With PBE, we obtain for inverse Heusler Mn2CoSi (remark: doubtful: the average over energy may be far from the value at the Fermi level itself, and can even change the other way) a spin polarisation near the Fermi level of 76.63 %.
With PBEsol, we obtain for the (1 1 0) facet of Co-Cu compound CoCu2 (C2/m) (4.7 Å thick film) a mean density of states in a window of roughly ±0.2 eV centred on EF of 0.970 states/eV per atom, a spin polarisation near the Fermi level of -61.67 % and a maximum site-projected spin moment of 1.856 μ_B.
With HSE06@PBE, we obtain for the (001) surface of reidite (ZrSiO4) (I41/a) (13.1 Å film) an ionization potential (IP) of 8.72 eV.
With PET-MAD-S 1.6 (machine-learned potential), we obtain for HfZr2TiO8 (hafnium zirconium titanium oxide) (Amm2) a V/N of 11.0 Å3/atom.
With PBEsol, we obtain for the (1 0 0) facet of Sc3CoC4 (scandium cobalt carbide) (Immm) (5.1 Å thick film) a mean density of states in a window of roughly ±0.2 eV centred on EF of 0.876 states/eV per atom.
Calculations on the (1 1 0) facet of Ti2NbN3 (titanium niobium nitride) (I4/mmm) (8.6 Å thick film) with PET-OMAD-S (machine-learned potential) yield a surface formation energy of 1.10 J/m^2.
Calculations on a (1 0 0)-oriented Ti6CN5 surface (C2/m) (13.6 Å thick film) with PBEsol (remark: doubtful: it includes the strain energy of another functional's geometry) yield a surface formation energy of 2.99 J/m^2.
With HSE06, we obtain for RuGe (Pm-3m) a theoretical E_LUMO − E_HOMO of 0.000 eV.
Calculations on a (1 0 0)-oriented ordered CoGe0.5Si0.5 surface (P2_1) (4.5 Å thick film) with PBEsol yield a mean nearest-neighbor separation of 2.318 angstrom, a film thickness (nucleus to nucleus) of 3.084 angstrom and a shortest interatomic distance of 2.273 angstrom.
With r2SCAN, we obtain for P on the C site (next to 6 Mo) in NbMo3C2N2 (P3m1) (1 in every 8 substituted) a ΔE_sub of 0.31 eV.
With LDA, we obtain for Cl on the S site (site 4 of 7) in W2V2S7Se (Pm) (dopant: Cl, 14.3%) (remark: doubtful) a mean density of states in a window of roughly ±0.4 eV centred on EF of 0.264 states/eV per atom.
With PBEsol, we obtain for neutral interstitial P in niobium phosphide (P-6m2) (supercell of 36 atoms, under niobium-rich conditions) an energy of formation of 4.71 eV.
Calculations on a freestanding sheet of tin monoxide (Pmn2_1) (1L) with r2SCAN+D3(BJ) yield a cleaving energy of 0.33 J/m^2.
Calculations on a thin (110)-oriented layer of nickel monoaluminide (approx. thickness 12 Å, Pt instead of the outermost Al) with PBEsol yield a mean nearest-neighbor separation of 2.430 angstrom, a separation of the outermost nuclei along the surface normal of 10.26 angstrom and a minimum distance d_min from a substitution site to any atom in the rest of the slab of 2.482 angstrom.
Calculations on Ti4InC2Sb (P-6m2) with PET-MAD-S 1.6 (machine-learned potential) yield a heat of formation of -0.83 eV/atom.
Calculations on the (0 1 0) facet of Li2CrO3 (lithium chromium oxide) (Cc) (12.7 Å thick film) with PBE yield a WF of 4.86 eV.